Simulation summary

formula  space group  case  method  result  experiment
Ca2Pt2Hg  Immm  -  DFT (r2SCAN)  net spin moment 0.00 μB/atom  -
Cs3LiSn4 intermetallic  Cmcm  -  hybrid DFT (HSE06)  calculated minimum direct band gap 1.31 eV  -
BiHfO3F  P4/nmm  -  hybrid DFT (HSE06)  calculated minimum direct band gap 4.95 eV; crystal density 10.02 g/cm³; energy above the convex hull of competing phases 47 meV atom⁻¹  -
C15 HfFe2  Fd-3m  transition: Curie  PBE linear response, Monte Carlo  T_C from linear-response J_ij 824 K  Curie temperature = 591 K (MgCu2 type)